First-principles data

At the PBEsol level, Ru3IrGa4 [Im-3m] (remark: doubtful) shows a mixing energy relative to IrGa and RuGa in the Pm-3m structure of -30.36 meV per atom.